According to r2SCAN+U shifted to the HSE06 gap, La2NiGeO6 [P2_1/c] has an index of refraction at 589 nm for light polarized perpendicular to the ab-plane of 2.10, a refractive index for 589 nm light polarised at an angle of 4° to the b-axis of 2.11 and an index of refraction at 3° to the a-axis for a wavelength of 589 nm of 2.13.